formula, symmetry, system, theory, result
CsCl-type cobalt aluminide, -, "+2% uniaxial strain along [111], other dimensions held", MACE-MPA-0 (machine-learned potential), strain energy 5.055 meV/atom; longitudinal stress in uniaxial tension (+) or compression (−) 6.750 GPa
famatinite Cu3S4Sb, "I-42m, tetragonal", +0.75% biaxial strain in the (001) plane, DFT (PBEsol), strain energy 0.475 meV/atom; mean in-plane stress σ_∥ (positive = tensile) 0.584 GPa